DFT-PBEsol predicts that a supported Pd_6 cluster on 1L PtSe₂ (1T polytype) (lowest form found, unreacted with the surface) (remark: the same calculation in r2SCAN+rVV10 missed its lab check; rests on an intact structure that is metastable against reacting with the surface) has a binding energy per atom against isolated adatoms (positive if bound) of 0.37 eV, an energy to detach one atom as an isolated adatom of 0.54 eV, an energy per atom relative to the bulk metal of 1.23 eV, a binding energy per atom against free atoms (positive if bound) of 3.21 eV, an energy to split into adsorbed clusters of 4 and 2 atoms of 0.83 eV and an energy to split into adsorbed clusters of 3 and 3 atoms of 0.80 eV. DFT-PBEsol predicts that Zn at the Σ9 (111)/(-1-15)[1-10] asymmetric tilt grain boundary in fcc Cu (one solute atom per 1.00 nm²) (remark: only its sign in r2SCAN was checked against measurements) has a Rice-Wang change in the work of separation per solute atom (negative if embrittling) (solute left where the cleavage finds it) of -0.12 eV. DFT-r2SCAN predicts that the point defect Co_{Au} in AuAl₂ (purple gold) (Fm3̄m, No. 225) has a Bader charge of Co of -4.39 e, a magnetic moment of Co of 0 μB, a relaxation volume of -8.7 Å³ and a shortest Co-Al distance of 2.43 Å. PBEsol on HSE06 geometries gives Ta on Ti's site in rutile TiO2 (P42/mnm) (charge 0, spin 1/2, about C2v symmetry, nucleus: O with 3 Ti at 1.86 to 2.03 Å, 2.03 Å from the atom with the most spin, mean of 2 alike, the higher in isotropic coupling's size of 2 such) (remark: the defect's images may have set the spin's place) an isotropic ¹⁷O hyperfine coupling a of 3.93 MHz, an axial ¹⁷O hyperfine coupling b (A∥ = a + 2b) of -1.74 MHz and a net spin on the atom (in its Voronoi cell) of 0.010 electrons. DD-r²SCAN gives the point defect Asᵢ in GaAs (gallium(III) arsenide) (net spin 1 μB at charge 0 and 0 μB at charge -1, in a metastable form at charge 0) (remark: such values missed their lab check) an emission width at 0 K (hole capture at charge -1) of 0.11 eV. rev-vdW-DF2 on r²SCAN+rVV10 geometries gives one Ti atom on free-standing monolayer 1H-MoS₂ with one S vacancy in the top face, under 2% biaxial tensile strain (remark: the same calculation in r2SCAN+rVV10 missed its lab check) a binding energy (at its deepest site, against the free atom, positive if bound) of 5.67 eV, an energy relative to the free atom (at the transition state for passing through) of -1.94 eV, an energy relative to an adatom on the pristine sheet (at its deepest site) of -2.93 eV and an energy relative to an adatom on the pristine sheet (at the transition state for passing through) of 0.80 eV. optB86b-vdW on r²SCAN geometries predicts that the point defect Tiᵢ in Ta₄N₅ (I4/m, No. 87) (remark: not checked against measurements) has a solution energy (against bulk Ti) of -1.37 eV. PBEsol on r²SCAN geometries gives one impact of a neutral 50 eV Ar atom on Si(111), with one H on each top Si atom, after 7.8 exchanges per nm² of H for F (incident along the normal, on a line that passes 1.72 Å from F 1.6 Å above the top and 1.72 Å from Si at the top, slab at 0 K, at the moment of the greatest force on the projectile) (remark: not checked against measurements; one trajectory, not a mean) a potential energy (relative to the slab at rest and the projectile far away) of 23.53 eV. harmonic transition-state theory on RPBE//rev-vdW-DF2 predicts that the reaction BH2OC(CH3)(CHC(CH3)(O))* → acac* + BH2* on Ru(10-15) (acac: acetylacetonate) (remark: a lower, chelated state may have been missed) has a log10 of the forward rate constant in s⁻¹ (200 °C) of 8.5, a log10 of the forward rate constant in s⁻¹ (300 °C) of 9.5 and a log10 of the forward rate constant in s⁻¹ (400 °C) of 10.1. rev-vdW-DF2 predicts that an adsorbed Ni adatom on a free-standing single puckered layer of GeS has a most stable charge with Fermi level in mid gap of 0.00 e. rev-vdW-DF2 predicts that the band of the twist of CH2 bonded to C and N (mixed with the rock of CH3 bonded to C; one mode per cell) at the reacting site after the step O-SiMe3* + SiH2(NEt2)2 → O-SiH2(NEt2)* + SiMe3(NEt2) (earlier: SiMe3(NMe2) binds at O-H and loses NMe2 as HNMe2) on α-cristobalite SiO2(101) with 4.9 single silanols per nm² (1.6 nm² cell) (remark: not checked against measurements; the product may have lower forms) has an infrared intensity (per cell, field normal to the surface) of 1.1 km/mol. HSE06 on r²SCAN geometries gives a Ga atom (neighbours O at 1.82, 1.87 and 1.94 Å; H at 1.57 Å; nearest metal Ga at 3.14 Å; 1.57 Å from the defect) at an O vacancy holding two H (charge +2; as one H on metal and a hydroxyl; the missing O was bonded to 2 Ga and 1 Zn; nearest metals Ga at 1.9 Å, Ga at 2.2 Å, Zn at 2.6 Å, Ga at 3.0 Å and Ga at 3.6 Å) in amorphous mixed oxide of indium, gallium and zinc in the atomic proportions 1:4:1 (remark: such values missed their lab check; a learned potential made the glass; the sign means little, as η is near 1) a quadrupole coupling C_Q of ⁷¹Ga of -23.6 MHz and a field-gradient asymmetry η of 0.91.